We ran PET-OMAD-S+D3(BJ) (machine-learned potential) on tetragonal silica in P4₁2₁2, no. 92 (pressurized to 5 GPa) and found that its relative enthalpy ΔH vs. the P6222 polymorph is -47.30 meV atom⁻¹.